Computed values

We ran r²SCAN+D3(BJ) on the Be₂Na₂O₃(001) surface (P2₁/c) (4.9 Å thick) and found that its E_vac − E_CBM is 1.32 eV. When the (11-20) surface of Pb2SSe (R-3m) (4.3 Å film) is calculated with DFT-PBE, the E_vac − E_CBM is 3.16 eV.